First-principles data

r2SCAN+rVV10 gives the reaction Ga-O + H2 → Ga-H + H-O of one molecule with one Ga-O bond in a-Ga2O3 (in the pre-reaction complex at one representative 1.84 Å Ga–O bond, attacked Ga coordinated by 5 O, leaving O by 3 Ga at 99° and 129° to that bond) (remark: a learned potential made the glass) a Bader effective charge of the Ga being attacked of 1.94 e, a Bader charge on the leaving O atom of -1.28 e, a Bader charge of the molecule-derived attacking H of 0.03 e and an atoms-in-molecules (AIM) net charge of the transferred hydrogen of -0.03 e.